First-principles data

| formula | symmetry | theory | volume [Å³ per atom] |
|---|---|---|---|
| monoclinic HgBr₃ | C2 | PBEsol | 36 |